DFT results

1. elementary step CCCCC* → CCCC* + C* on CoAl(110) with mixed Al/Co termination: optB88-vdW//rev-vdW-DF2 (remark: not checked against measurements) ΔE_rxn (species adsorbed separately) -0.11 eV
2. CH3CH2CH2 on (010)-oriented NiSi with a mixed Ni/Si terminating layer (crystal axes chosen so that b < a < c): rev-vdW-DF2 nearest surface Si distance from adsorbate C 1.92 Å, maximum C–C bond distance in the adsorbate 1.53 Å